Computed values

[LDA] CuScAsCl, two-dimensional crystal: a = 3.727 Å, mean nearest-neighbour (NN) spacing = 2.425 Å, height difference Δz between the highest and lowest atoms = 3.962 Å